First-principles data

With HSE06, we obtain for a (112̄0)-oriented surface of wurtzite BeTe (4.0 Å thick film) an electron affinity (EA) of 2.72 eV. With PBEsol, we obtain for a freestanding sheet of monoclinic Br₂Cr (space group C2/m) (number of layers: 4) (remark: not the ground state) an electron affinity (EA) of 4.57 eV. With PBE, we obtain for a (100)-oriented surface of low cristobalite (O₂Si) (10.2 Å thick film) an electron affinity (EA) of 4.87 eV. When O2Si (phase not stated) is measured, the electron affinity is 0.9 eV. With PBE, we obtain for the (11-20) surface of LiCuCl2 (space group P3m1) (5.8 Å film) an electron affinity (EA) of 2.86 eV. With HSE06@PBE, we obtain for a (112̄0)-oriented surface of rhombohedral AgBrClNa (space group R3m) (6.1 Å thick film) an electron affinity (EA) of 2.47 eV. Calculations on the (010) surface of Al2O3 (space group Pnnm) (9.7 Å film) with PBE+D3(BJ) yield an electron affinity (EA) of 4.14 eV. In the lab, Al2O3 (phase not stated) shows an electron affinity of 1.92 eV. With LAK, we obtain for the (100) surface of HfZrSe4 (space group I-4m2) (5.3 Å film) an electron affinity (EA) of 4.83 eV. Calculations on a freestanding sheet of rhombohedral ordered InTe₀.₅Se₀.₅ (space group R3m) (number of layers: 2) with r²SCAN+D3(BJ) (remark: doubtful) yield an electron affinity (EA) of 4.15 eV. Calculations on a (112̄0)-oriented surface of trigonal HPSr₂ (space group P3m1) (4.4 Å thick film) with HSE06 yield an electron affinity (EA) of 1.48 eV. With r2SCAN, we obtain for a (0001)-oriented surface of hexagonal Na₃P (8.8 Å thick film) an electron affinity (EA) of 1.78 eV. With PBE+D3(BJ), we obtain for a freestanding sheet of orthorhombic Sb₂Se₃ (space group Pnma) (number of layers: 2) an electron affinity (EA) of 4.22 eV. When Sb2Se3 (Pnma) is measured, the electron affinity is 4.15 eV. Calculations on a sheet of 3R-MoS2 (space group R3m) (1 layer) with LDA yield an electron affinity (EA) of 4.34 eV. In experiments on MoS2 (P63/mmc), the electron affinity is 4 eV. Calculations on a sheet of GaS (space group R-3m) (1 layer) with PBEsol+D3(BJ) yield an electron affinity (EA) of 3.65 eV. Calculations on a (110)-oriented surface of tetragonal ordered Sc₀.₅Al₀.₅N (space group P4/mmm) (12.9 Å thick film) with LDA yield an electron affinity (EA) of 2.82 eV. Calculations on a (100)-oriented surface of tetragonal ordered GaAs₀.₂Sb₀.₈ (space group I4̄m2) (8.7 Å thick film) with PBE yield an electron affinity (EA) of 4.14 eV. Calculations on a freestanding sheet of monoclinic ordered Mg₀.₅Hg₀.₅I₂ (space group P2₁/m) (thickness 1 layer) with PBEsol+D3(BJ) yield an electron affinity (EA) of 4.21 eV.